Computed values

Task: estimate the HSE06 hybrid DFT result for interstitial H in a-InGaZnO4 at a reduced density of 5.53 g/cm³ (mean over samples) (remark: a learned potential made the glass; the activation energy is too high, to judge by measurements).
Answer: long-range migration barrier from the deepest site (charge +1) 1.40 eV